* TlEuS<sub>2</sub> (R-3m, no. 166): r2SCAN+rVV10 log moment slope with log volume 0.10, hydrostatic bulk modulus 44.5 GPa
* CaCrRhP<sub>2</sub> (I-4m2, no. 119): r²SCAN log moment slope with log volume 0.91, hydrostatic bulk modulus 111 GPa
* Ca<sub>3</sub>Co<sub>4</sub>As<sub>4</sub> (I-43m, no. 217): r²SCAN log moment slope with log volume 2.21, hydrostatic bulk modulus 94.5 GPa
* CaAlTeO<sub>6</sub> (P-31c, no. 163): r²SCAN log moment slope with log volume 0.08, hydrostatic bulk modulus 101 GPa
* V<sub>2</sub>Fe<sub>3</sub>Al (P4/mmm, no. 123): r²SCAN log moment slope with log volume 4.07, hydrostatic bulk modulus 177 GPa
* LaTa<sub>2</sub>Fe<sub>3</sub> (P4/mmm, no. 123): r²SCAN log moment slope with log volume 3.02, hydrostatic bulk modulus 114 GPa
* LaCoZn2 (Cmcm): r²SCAN log moment slope with log volume 1.80, hydrostatic bulk modulus 72.8 GPa
* V4CrPt5 (P4/mmm): r²SCAN log moment slope with log volume 2.95, hydrostatic bulk modulus 215 GPa
* CeNi<sub>2</sub>Al<sub>5</sub> (Immm, no. 71): r²SCAN log moment slope with log volume 1.06, hydrostatic bulk modulus 100 GPa
* Ni<sub>3</sub>Ir (Pmmn, no. 59): r²SCAN log moment slope with log volume 0.91, hydrostatic bulk modulus 245 GPa
* SrCoSn2 (Cmcm): r²SCAN log moment slope with log volume 2.66, hydrostatic bulk modulus 49.7 GPa
* Y5Al2 (Ibam): r²SCAN log moment slope with log volume 2.94, hydrostatic bulk modulus 48.3 GPa
* WNi<sub>3</sub>Pt<sub>4</sub> (I4/mmm, no. 139): r²SCAN log moment slope with log volume 2.78, hydrostatic bulk modulus 249 GPa
* MnCo<sub>2</sub> (P-3m1, no. 164): r²SCAN log moment slope with log volume 0.45, hydrostatic bulk modulus 161 GPa
* Fe<sub>5</sub>Ga<sub>2</sub>B<sub>2</sub> (Cmce, no. 64): r²SCAN log moment slope with log volume 0.89, hydrostatic bulk modulus 168 GPa
* La<sub>4</sub>Cu<sub>3</sub>Si (Pmm2, no. 25): r²SCAN log moment slope with log volume 2.14, hydrostatic bulk modulus 48.4 GPa